First-principles data

Task: estimate the r²SCAN result for Mn5Ga2B2 (Cmce).
Answer: nearest-neighbour spacing d(B–B) 1.81 Å, first-neighbor distance r(Mn–B) 2.17 Å and first-neighbor distance r(Mn–Ga) 2.58 Å

Task: estimate the r²SCAN result for ScV2Al4 (I4/mmm).
Answer: nearest-neighbour spacing d(V–V) 2.61 Å, nearest-neighbour spacing d(Al–Al) 2.62 Å and first-neighbor distance r(Sc–Al) 2.81 Å

Task: estimate the r²SCAN+rVV10 result for Li3LaPo3 (R-3).
Answer: first-neighbor distance r(Li–Po) 2.86 Å and first-neighbor distance r(La–Po) 3.29 Å

Q: What does r²SCAN+rVV10 give for Ag₂CdSnS₄ (Pm)?
A: The first-neighbor distance r(Sn–S) is 2.38 Å, the first-neighbor distance r(Cd–S) is 2.45 Å and the first-neighbor distance r(Ag–S) is 2.47 Å.

Task: estimate the r²SCAN result for La2SnSi2 (Cmmm).
Answer: nearest-neighbour spacing d(Si–Si) 2.38 Å, first-neighbor distance r(Sn–Si) 2.97 Å and first-neighbor distance r(La–Si) 3.15 Å

Q: What does r²SCAN give for Ca₂Ir₃In₅ (Cmc2₁)?
A: The first-neighbor distance r(Ir–In) is 2.67 Å and the first-neighbor distance r(Ca–Ir) is 2.86 Å.

Q: What does r²SCAN give for Sc₈MgNi₂ (C2/m)?
A: The first-neighbor distance r(Sc–Ni) is 2.56 Å, the first-neighbor distance r(Sc–Mg) is 3.17 Å and the nearest-neighbour spacing d(Sc–Sc) is 3.21 Å.

Q: What does r²SCAN+U give for huntite-type CeFe₃(BO₃)₄?
A: The first-neighbor distance r(B–O) is 1.37 Å, the first-neighbor distance r(Fe–O) is 1.96 Å and the first-neighbor distance r(Ce–O) is 2.43 Å.

Task: estimate the r²SCAN+U result for KMn₆(P₃O₁₀)(P₂O₇)₂ (P2₁/m).
Answer: first-neighbor distance r(P–O) 1.50 Å, first-neighbor distance r(Mn–O) 2.10 Å and first-neighbor distance r(K–O) 2.73 Å

Task: estimate the r²SCAN result for BaZn₂Al₃ (P6/mmm).
Answer: first-neighbor distance r(Zn–Al) 2.70 Å and first-neighbor distance r(Ba–Zn) 3.37 Å

Task: estimate the r²SCAN+rVV10 result for K₄TlBr₅ (Immm).
Answer: first-neighbor distance r(K–Br) 3.26 Å and first-neighbor distance r(Tl–Br) 3.28 Å

Q: What does r²SCAN give for pyrochlore Bi₂Rh₂O₇?
A: The first-neighbor distance r(Rh–O) is 2.00 Å and the first-neighbor distance r(Bi–O) is 2.22 Å.

Q: What does r²SCAN+U give for Cs₂UF₆ (P3̄m1)?
A: The first-neighbor distance r(U–F) is 2.19 Å and the first-neighbor distance r(Cs–F) is 3.05 Å.

Q: What does r²SCAN give for NaGaTa(PO₄)₃ (R3c)?
A: The first-neighbor distance r(P–O) is 1.50 Å, the first-neighbor distance r(Ga–O) is 1.92 Å, the first-neighbor distance r(Ta–O) is 1.95 Å and the first-neighbor distance r(Na–O) is 2.35 Å.

Task: estimate the r²SCAN+rVV10 result for Tl₃BiNp₂S₆ (C2/m).
Answer: first-neighbor distance r(Np–S) 2.81 Å, first-neighbor distance r(Bi–S) 2.84 Å and first-neighbor distance r(Tl–S) 3.20 Å

Task: estimate the r²SCAN result for BaPd₃Si₂ (P6/mmm).
Answer: first-neighbor distance r(Pd–Si) 2.49 Å and first-neighbor distance r(Ba–Si) 3.50 Å